Computed values

Q: What does PET-OMAD-S+D3(BJ) (machine-learned potential) give for the potassium niobium oxide KNbO$_{3}$ (P4mm) ((110) in-plane biaxial strain of -1%)?
A: The strain energy E$_{s}$ is 2.076 meV per atom and the average in-plane stress (tensile positive) is -2.721 GPa.

Q: What does DFT (r2SCAN) give for PbGe$_{4}$SiN$_{8}$ (I$\bar{4}$) (under uniaxial strain of +1.6% in the [001] direction)?
A: The strain energy E$_{s}$ is 1.360 meV per atom and the uniaxial tensile stress (negative in compression) is 2.437 GPa.